Calculations on the removal of one surface atom as SiHCl2(g) on Si(110), each top Si atom capped by one H, after adsorption of 4.8 HCl nm⁻² (cell area 1.25 nm²) with RPBE//r2SCAN+rVV10 (remark: not checked against measurements; a rebuilt layer, which a real surface needn't reach; an upper bound) yield a removal energy (at the easiest site found, with any ligands taken from the surface) of 1.78 eV. With rev-vdW-DF2//r2SCAN+rVV10, we obtain for the removal of one surface atom as GeBr(g) on initially bare Si0.5Ge0.5(100), with buckled dimers (p(2×2)), after adsorbing 8.2 Br per nm² (cell area 1.23 nm²) (remark: not checked against measurements; a rebuilt layer, which a real surface needn't reach; an upper bound; one random arrangement of the alloy) a removal energy (at the easiest site found, with any ligands taken from the surface) of 3.17 eV. With rev-vdW-DF2//r2SCAN+rVV10, we obtain for the removal of one surface atom as Cu(g) on H adsorbed on clean Cu(110), coverage 8.4 nm⁻² (cell area 0.72 nm²) (remark: not checked against measurements; an upper bound) a removal energy (at the easiest site found, with any ligands taken from the surface) of 3.79 eV. Calculations on the removal of one surface atom as H2O(g) on fluorinated m-ZrO₂(001), with 7.5 bridging F per nm², after adsorbing 1.9 HF per nm² (cell area 1.07 nm²) with HSE06//r2SCAN+rVV10 (remark: not checked against measurements; an upper bound) yield a removal energy (at the easiest site found, with any ligands taken from the surface) of 1.45 eV. Calculations on the removal of one surface atom as InCl3(g) on rearranged model of amorphous InGaZnO₄ with OH termination in which chlorine replaces 5.2 OH groups per square nanometer (cell area 1.16 nm²) with r2SCAN+rVV10 (remark: not checked against measurements; a rebuilt layer, which a real surface needn't reach; an upper bound; one patch of a glass that a learned potential made) yield a removal energy (at the easiest site found, with any ligands taken from the surface) of 6.12 eV. Calculations on the removal of one surface atom as SiF4(g) on initially bare β-Si3N4(10-10), after replacing 2.3 N per nm² by 3 F each (1.32 nm² cell) with r2SCAN+rVV10 (remark: not checked against measurements; a rebuilt layer, which a real surface needn't reach; an upper bound) yield a removal energy (at the easiest site found, with any ligands taken from the surface) of 9.67 eV. With r2SCAN+rVV10, we obtain for the removal of one surface atom as TiO2(g) on initially clean TiN(100) after adsorption of 22.4 O atoms per nm² (cell area 0.71 nm²) (remark: not checked against measurements; a rebuilt layer, which a real surface needn't reach; an upper bound; the slab may be too thin) a removal energy (at the easiest site found, with any ligands taken from the surface) of 8.51 eV. With RPBE//r2SCAN+rVV10, we obtain for the removal of one surface atom as H2O(g) on initially bare α-quartz SiO2(0001), closed by siloxane bridges, after adsorbing 4.9 HCl per nm² (1.44 nm² cell) (remark: not checked against measurements; a rebuilt layer, which a real surface needn't reach; an upper bound) a removal energy (at the easiest site found, with any ligands taken from the surface) of 0.30 eV. Calculations on the removal of one surface atom as H2O(g) on pristine monoclinic HfO₂(-111) slab after adding 6.9 HF per nm² as adsorbate (cell area 1.31 nm²) with HSE06//r2SCAN+rVV10 (remark: not checked against measurements; a rebuilt layer, which a real surface needn't reach; an upper bound) yield a removal energy (at the easiest site found, with any ligands taken from the surface) of 1.24 eV. With RPBE//r2SCAN+rVV10, we obtain for the removal of one surface atom as InCl3(g) on (111) surface of cubic bixbyite In₂O₃, initially clean, following adsorption of 6.8 HCl nm⁻² (cell area 1.78 nm²) (remark: not checked against measurements; a rebuilt layer, which a real surface needn't reach; an upper bound) a removal energy (at the easiest site found, with any ligands taken from the surface) of 0.43 eV. With RPBE//r2SCAN+rVV10, we obtain for the removal of one surface atom as Ru(g) on initially bare RuAl(110), after adsorbing 1.0 O per nm² (1.00 nm² cell) (remark: not checked against measurements; an upper bound; r2SCAN+rVV10's magnetism here may be an artefact) a removal energy (at the easiest site found, with any ligands taken from the surface) of 6.75 eV. With rev-vdW-DF2//r2SCAN+rVV10, we obtain for the removal of one surface atom as AlCl(g) on initially bare Al(111), after adsorbing 4.8 Cl per nm² (0.83 nm² cell) (remark: not checked against measurements; a rebuilt layer, which a real surface needn't reach; an upper bound) a removal energy (at the easiest site found, with any ligands taken from the surface) of 2.21 eV. With HSE06//r2SCAN+rVV10, we obtain for the removal of one surface atom as CO2(g) on 4H-SiC(0001), with one H on each top Si atom, after adsorbing 6.1 O per nm² (cell area 0.98 nm²) (remark: not checked against measurements; a rebuilt layer, which a real surface needn't reach; an upper bound; on the hexagonally stacked one of this polytype's two terraces; this coverage is unstable against its neighbours, or a lower structure was missed) a removal energy (at the easiest site found, with any ligands taken from the surface) of 7.14 eV. With r2SCAN+rVV10, we obtain for the removal of one surface atom as Mo(g) on Br adsorbed on clean Mo(110), coverage 1.2 nm⁻² (cell area 0.84 nm²) (remark: not checked against measurements; an upper bound) a removal energy (at the easiest site found, with any ligands taken from the surface) of 7.21 eV. Calculations on the removal of one surface atom as GaCl3(g) on reconstructed, initially clean β-Ga₂O₃(010) slab with 2 Cl substituted for each of 5.1 O atoms per nm² (cell area 1.37 nm²) with RPBE//r2SCAN+rVV10 (remark: not checked against measurements; a rebuilt layer, which a real surface needn't reach; an upper bound) yield a removal energy (at the easiest site found, with any ligands taken from the surface) of 0.20 eV. With r2SCAN+rVV10, we obtain for the removal of one surface atom as AlCl3(g) on initially bare α-Al2O3(0001), after adsorbing 15.3 HCl per nm² (1.37 nm² cell) (remark: not checked against measurements; a rebuilt layer, which a real surface needn't reach; an upper bound) a removal energy (at the easiest site found, with any ligands taken from the surface) of 1.12 eV. Calculations on the removal of one surface atom as AlCl3(g) on initially bare AlN(10-10) after substitution of 2.2 N per nm², each by 3 Cl (cell area 0.93 nm²) with r2SCAN+rVV10 (remark: not checked against measurements; an upper bound) yield a removal energy (at the easiest site found, with any ligands taken from the surface) of 5.94 eV. Calculations on the removal of one surface atom as CH(g) on H/diamond(100), coverage 4.0 H nm⁻², adsorbed on the clean 2×1 reconstruction with symmetric dimers (cell area 1.01 nm²) with HSE06//r2SCAN+rVV10 (remark: not checked against measurements; an upper bound; r2SCAN+rVV10's magnetism here may be an artefact) yield a removal energy (at the easiest site found, with any ligands taken from the surface) of 10.65 eV. With RPBE//r2SCAN+rVV10, we obtain for the removal of one surface atom as NiO(g) on initially clean NiAl(110) after adsorption of 4.3 O atoms per nm² (cell area 0.92 nm²) (remark: not checked against measurements; an upper bound) a removal energy (at the easiest site found, with any ligands taken from the surface) of 6.58 eV. With r2SCAN+rVV10, we obtain for the removal of one surface atom as H2O(g) on hydroxylated wz-ZnO(0001) with a bridging OH density of 5.6 nm⁻², after HCl adsorption to 3.7 nm⁻² (cell area 1.08 nm²) (remark: not checked against measurements; a rebuilt layer, which a real surface needn't reach; an upper bound; the polar slab has an unscreened field) a removal energy (at the easiest site found, with any ligands taken from the surface) of 1.32 eV. With HSE06//r2SCAN+rVV10, we obtain for the removal of one surface atom as InCl3(g) on initially bare InP(110), after adsorbing 8.2 Cl per nm² (1.47 nm² cell) (remark: not checked against measurements; a rebuilt layer, which a real surface needn't reach; an upper bound) a removal energy (at the easiest site found, with any ligands taken from the surface) of 1.70 eV. Calculations on the removal of one surface atom as Pd(g) on Cl adsorbed on clean Pd(110), coverage 2.3 nm⁻² (cell area 0.86 nm²) with rev-vdW-DF2//r2SCAN+rVV10 (remark: not checked against measurements; an upper bound; its electronic state is in doubt; r2SCAN+rVV10's magnetism here may be an artefact) yield a removal energy (at the easiest site found, with any ligands taken from the surface) of 4.27 eV. With rev-vdW-DF2//r2SCAN+rVV10, we obtain for the removal of one surface atom as GaF(g) on clean (110) surface of GaAs following HF adsorption to a coverage of 0.7 molecules/nm² (cell area 1.35 nm²) (remark: not checked against measurements; an upper bound) a removal energy (at the easiest site found, with any ligands taken from the surface) of 1.90 eV. With rev-vdW-DF2//r2SCAN+rVV10, we obtain for the removal of one surface atom as H2O(g) on hydroxylated rutile SnO2(110), with 4.7 terminal OH and 4.7 bridging OH per nm², after adsorbing 6.2 HCl per nm² (cell area 1.29 nm²) (remark: not checked against measurements; an upper bound; sensitive to the slab's thickness) a removal energy (at the easiest site found, with any ligands taken from the surface) of 1.06 eV. Calculations on the removal of one surface atom as GeI2(g) on Ge(111):H, one H on each top Ge atom, after substituting I for 7.2 H per nm² (cell area 1.25 nm²) with RPBE//r2SCAN+rVV10 (remark: not checked against measurements; an upper bound) yield a removal energy (at the easiest site found, with any ligands taken from the surface) of 0.54 eV. With RPBE//r2SCAN+rVV10, we obtain for the removal of one surface atom as MgF2(g) on clean (100) surface of MgO following HF adsorption to a coverage of 8.5 molecules/nm² (cell area 1.41 nm²) (remark: not checked against measurements; a rebuilt layer, which a real surface needn't reach; an upper bound) a removal energy (at the easiest site found, with any ligands taken from the surface) of 4.16 eV. With r2SCAN+rVV10, we obtain for the removal of one surface atom as WF6(g) on F adsorbed on clean W(110), coverage 21.2 nm⁻² (cell area 0.85 nm²) (remark: not checked against measurements; a rebuilt layer, which a real surface needn't reach; an upper bound) a removal energy (at the easiest site found, with any ligands taken from the surface) of 0.52 eV. With RPBE//r2SCAN+rVV10, we obtain for the removal of one surface atom as Ru(g) on Cl adsorbed on clean Ru(0001), coverage 5.3 nm⁻² (cell area 0.76 nm²) (remark: not checked against measurements; an upper bound) a removal energy (at the easiest site found, with any ligands taken from the surface) of 7.12 eV. With r2SCAN+rVV10, we obtain for the removal of one surface atom as NiCl2(g) on initially clean NiSi(010) (Pnma setting, b the shortest axis) after adsorption of 7.1 Cl/nm² (cell area 1.13 nm²) (remark: not checked against measurements; a rebuilt layer, which a real surface needn't reach; an upper bound; the starting surface has a lower form) a removal energy (at the easiest site found, with any ligands taken from the surface) of 4.42 eV. With r2SCAN+rVV10, we obtain for the removal of one surface atom as Ag(g) on initially bare Ag(111), after adsorbing 10.4 I per nm² (0.86 nm² cell) (remark: not checked against measurements; a rebuilt layer, which a real surface needn't reach; an upper bound) a removal energy (at the easiest site found, with any ligands taken from the surface) of 3.26 eV.